DFT results

Task: estimate the r2SCAN result for CsIrGa4Sb2 (P4/mmm).
Answer: bulk modulus 36 GPa